{"compound": "CsIn2NpI6", "space_group": "R3", "method": "r2SCAN+rVV10 shifted to the HSE06 gap", "onset of direct absorption at 1 per μm [eV]": 3.14, "calculated onset above band gap [eV]": 0.47, "onset of direct absorption at 10 per μm [eV]": 3.97, "direct absorption at 589 nm [per μm]": 0.00, "efficiency of an ideal solar cell 0.5 μm thick by direct absorption [%]": 2.6}
{"compound": "orthorhombic C5H5Cl2N3", "space_group": "Iba2", "method": "r2SCAN+rVV10 shifted to the HSE06 gap", "onset of direct absorption at 1 per μm [eV]": 3.82, "calculated onset above band gap [eV]": 0.16, "onset of direct absorption at 10 per μm [eV]": 3.88, "direct absorption at 589 nm [per μm]": 0.00, "efficiency of an ideal solar cell 0.5 μm thick by direct absorption [%]": 0.2}
{"compound": "triclinic CuC4N10H10Cl2", "space_group": "P-1", "method": "r2SCAN+rVV10 shifted to the HSE06 gap", "onset of direct absorption at 1 per μm [eV]": 3.49, "calculated onset above band gap [eV]": 0.16, "onset of direct absorption at 10 per μm [eV]": 5.22, "direct absorption at 589 nm [per μm]": 0.00, "efficiency of an ideal solar cell 0.5 μm thick by direct absorption [%]": 0.4}
{"compound": "monoclinic Br8 Ga2 Pb1", "space_group": "C2/m", "method": "r2SCAN shifted to the HSE06 gap+SOC", "onset of direct absorption at 1 per μm [eV]": 3.99, "calculated onset above band gap [eV]": 0.22, "onset of direct absorption at 10 per μm [eV]": 4.02, "direct absorption at 589 nm [per μm]": 0.00, "efficiency of an ideal solar cell 0.5 μm thick by direct absorption [%]": 0.0}
{"compound": "orthorhombic Ge1 O3 Sr1", "space_group": "P212121", "method": "r2SCAN shifted to the HSE06 gap", "onset of direct absorption at 1 per μm [eV]": 5.47, "calculated onset above band gap [eV]": 0.05, "onset of direct absorption at 10 per μm [eV]": 6.25, "direct absorption at 589 nm [per μm]": 0.00, "efficiency of an ideal solar cell 0.5 μm thick by direct absorption [%]": 0.0}
{"compound": "monoclinic Mg1 O6 Sr2 W1", "space_group": "P21/c", "method": "r2SCAN shifted to the HSE06 gap", "onset of direct absorption at 1 per μm [eV]": 4.73, "calculated onset above band gap [eV]": 0.24, "onset of direct absorption at 10 per μm [eV]": 5.07, "direct absorption at 589 nm [per μm]": 0.00, "efficiency of an ideal solar cell 0.5 μm thick by direct absorption [%]": 0.0}
{"compound": "tetragonal Cu1 F2 O2 Sr2", "space_group": "I4/mmm", "method": "r2SCAN shifted to the HSE06 gap", "onset of direct absorption at 1 per μm [eV]": 3.79, "calculated onset above band gap [eV]": 0.86, "onset of direct absorption at 10 per μm [eV]": 3.79, "direct absorption at 589 nm [per μm]": 0.00, "efficiency of an ideal solar cell 0.5 μm thick by direct absorption [%]": 0.2}
{"compound": "bastnäsite-(Ce) (Ce(CO3)F)", "method": "r2SCAN+U shifted to the HSE06 gap", "onset of direct absorption at 1 per μm [eV]": 4.72, "calculated onset above band gap [eV]": 0.09, "onset of direct absorption at 10 per μm [eV]": 7.58, "direct absorption at 589 nm [per μm]": 0.00, "efficiency of an ideal solar cell 0.5 μm thick by direct absorption [%]": 0.0}
{"compound": "ZnFe2F6", "space_group": "P42/mnm", "method": "r2SCAN+U shifted to the HSE06 gap", "onset of direct absorption at 1 per μm [eV]": 5.95, "calculated onset above band gap [eV]": 2.71, "onset of direct absorption at 10 per μm [eV]": 6.89, "direct absorption at 589 nm [per μm]": 0.00, "efficiency of an ideal solar cell 0.5 μm thick by direct absorption [%]": 0.0}
{"compound": "triclinic Ba4 F17 Y3", "space_group": "P1", "method": "r2SCAN shifted to the HSE06 gap", "onset of direct absorption at 1 per μm [eV]": 9.23, "calculated onset above band gap [eV]": 0.26, "onset of direct absorption at 10 per μm [eV]": 9.81, "direct absorption at 589 nm [per μm]": 0.00, "efficiency of an ideal solar cell 0.5 μm thick by direct absorption [%]": 0.0}
{"compound": "C30H24CoN4O8", "space_group": "P-1", "method": "r2SCAN+rVV10 shifted to the HSE06 gap", "onset of direct absorption at 1 per μm [eV]": 3.31, "calculated onset above band gap [eV]": 0.02, "onset of direct absorption at 10 per μm [eV]": 3.33, "direct absorption at 589 nm [per μm]": 0.00, "efficiency of an ideal solar cell 0.5 μm thick by direct absorption [%]": 1.6}
{"compound": "monoclinic C14H13NOS", "space_group": "P21", "method": "r2SCAN+rVV10 shifted to the HSE06 gap", "onset of direct absorption at 1 per μm [eV]": 3.99, "calculated onset above band gap [eV]": 0.01, "onset of direct absorption at 10 per μm [eV]": 4.01, "direct absorption at 589 nm [per μm]": 0.00, "efficiency of an ideal solar cell 0.5 μm thick by direct absorption [%]": 0.0}